{"compound": "V2CuGe", "space_group": "Ama2", "method": "DFT-PBEsol", "remark": "doubtful", "density of states within about 0.2 eV of the Fermi level [states/eV per atom]": 0.928}
{"compound": "Ti7C2N5", "space_group": "C2/m", "method": "DFT (LDA)", "density of states within about 0.4 eV of the Fermi level [states/eV per atom]": 0.355}
{"compound": "CsRbLi2GeO4", "space_group": "P-1", "method": "DFT (r2SCAN)", "volume [Å³/atom]": 15.7}
{"compound": "HfTi2Ta2N5", "space_group": "R-3m", "method": "PET-OMat-S (machine-learned potential)", "volume [Å³/atom]": 10.5}